Calculated properties

Q: What does r2SCAN+D3(BJ) give for monoclinic Mo3S4SeTe (Cm)?
A: The formation energy from the elements is -0.9 eV/atom.

Q: What does PET-OMat-S (machine-learned potential) give for monoclinic SbTaSe4 (Cm) (remark: doubtful: it includes the strain energy of another functional's geometry)?
A: The formation energy from the elements is -0.4 eV/atom.

Q: What does DFT-LDA give for tetragonal BaCaMoWO8 (I-4) (remark: doubtful: it includes the strain energy of another functional's geometry)?
A: The formation energy from the elements is -2.9 eV/atom.

Q: What does GGA-PBE give for monoclinic Zn2GaAlIn2O8 (C2/m)?
A: The formation energy from the elements is -1.8 eV/atom.